Computed values

We ran PBE0-D3(BJ)//ωB97X-D3(BJ) on the gas-phase formation of SiCl(NH2)3 and CH4 from SiCl(CH3)(NH2)2 and NH3 by protonolysis and found that its reaction enthalpy ΔH_r (298 K) is -61.4 kJ/mol. When the exchange reaction HfHF3(g) + SiH4(g) → HfH2F2(g) + SiH3F(g) is calculated with ωB97M-V//ωB97X-D3(BJ) (remark: not checked against measurements), the reaction enthalpy ΔH_r (298 K) is 105.1 kJ/mol, the molar Gibbs energy change on reaction at 100 °C and a pressure of 1 bar is 99.5 kJ/mol, the molar Gibbs energy change on reaction at 200 °C and a pressure of 1 bar is 98.0 kJ/mol, the molar Gibbs energy change on reaction at 300 °C and a pressure of 1 bar is 96.4 kJ/mol and the molar Gibbs energy change on reaction at 400 °C and a pressure of 1 bar is 94.9 kJ/mol. When the gas-phase abstraction Pt(CH3)2(cod) + O → Pt(cyclo[CH2CH2CHCHCH2CHCHCH])(CH3)2 + OH (cod: 1,5-cyclooctadiene) is calculated with PBE0-D3(BJ)//ωB97X-D3(BJ) (remark: the same calculation in ωB97M-V missed its lab check on transition metals' reaction enthalpies), the reaction enthalpy ΔH_r (298 K) is -64.4 kJ/mol. We ran CCSD(T)//ωB97X-D3(BJ) on the gas-phase protolysis SnH3(CH3) + H2 → SnH4 + CH4 and found that its reaction enthalpy ΔH_r (298 K) is -30.3 kJ/mol.